Calculated properties

Ba2ZrTaO6 (space group P4/mmm), -2% uniaxial strain along [100] by RPBE → electronic density of states near the Fermi level (within about 0.2 eV) 0.197 states/eV per atom
tetranickel nitride (space group P-43m), +2% biaxial strain in the (001) plane by DFT-LDA → electronic density of states near the Fermi level (within about 0.2 eV) 0.853 states/eV per atom, E(ε) − E(0) 0.369 meV atom⁻¹, half-trace of the in-plane stress tensor (compression negative) 0.336 GPa
ordered CuCl0.5Br0.5 (space group Amm2) by DFT (PBE) (remark: doubtful) → electronic density of states near the Fermi level (within about 0.2 eV) 0.046 states/eV per atom
γ-TiCu (space group P4/nmm), +2.25% biaxial strain in the (001) plane, other dimensions held by DFT (PBEsol) → electronic density of states near the Fermi level (within about 0.2 eV) 0.627 states/eV per atom, average Fermi velocity 3.698 10⁵ m/s, E(ε) − E(0) 11.12 meV atom⁻¹, half-trace of the in-plane stress tensor (compression negative) 6.401 GPa
TaSiCSn (space group Pmm2), at 10 GPa by DFT (PBEsol) → electronic density of states near the Fermi level (within about 0.2 eV) 0.488 states/eV per atom, average Fermi velocity 4.202 10⁵ m/s
HfVN2 (space group P-6m2), +1.2% biaxial strain in the (0001) plane by r2SCAN meta-GGA → electronic density of states near the Fermi level (within about 0.2 eV) 0.508 states/eV per atom, average Fermi velocity 3.125 10⁵ m/s, E(ε) − E(0) 5.109 meV atom⁻¹, half-trace of the in-plane stress tensor (compression negative) 6.937 GPa
IrCu (space group P-6m2), +0.75% biaxial strain in the (0001) plane by DFT (PBEsol) → electronic density of states near the Fermi level (within about 0.2 eV) 1.215 states/eV per atom, average Fermi velocity 2.916 10⁵ m/s, E(ε) − E(0) 2.559 meV atom⁻¹, half-trace of the in-plane stress tensor (compression negative) 4.086 GPa
CoCuAl2 (space group R3m), +1% biaxial strain in the (10-10) plane by DFT (PBE) → electronic density of states near the Fermi level (within about 0.2 eV) 0.759 states/eV per atom, average Fermi velocity 3.133 10⁵ m/s, spin polarisation near the Fermi level -48.10 %, maximum local spin moment 1.089 Bohr magnetons, E(ε) − E(0) 1.291 meV atom⁻¹, half-trace of the in-plane stress tensor (compression negative) 1.587 GPa
La2PtO4 (space group I4/mmm) by DFT (PBEsol) (remark: doubtful) → electronic density of states near the Fermi level (within about 0.2 eV) 0.281 states/eV per atom
CoIr2NiSi4 (space group Pm), -1% biaxial strain in the (001) plane by DFT (PBE) → electronic density of states near the Fermi level (within about 0.2 eV) 0.301 states/eV per atom, E(ε) − E(0) 2.999 meV atom⁻¹, half-trace of the in-plane stress tensor (compression negative) -3.392 GPa
Pb2Si3C3Sn2 (space group R3m) by TPSS → electronic density of states near the Fermi level (within about 0.2 eV) 0.309 states/eV per atom
HfTi2Se5Te, atomically thin sheet, on the lattice of HfZr2Se5Te by rev-vdW-DF2 (remark: doubtful) → electronic density of states near the Fermi level (within about 0.2 eV) 0.190 states/eV per atom